formula & system & functional & remark & formal-charge ionic polarization [μC/cm²] \\
\hline
Al/F co-doped BaTiO3 perovskite (1 Al replacing Ti and 1 F replacing O per 8 f.u.) & lowest-energy config. found, stress = 0, SG Cm, pseudocubic a ≤ b ≤ c & r²SCAN+rVV10 & not checked against measurements; the cell is polar, so this may be a frozen ferroelectric's response; includes local shifts around the defects & 19.0 \\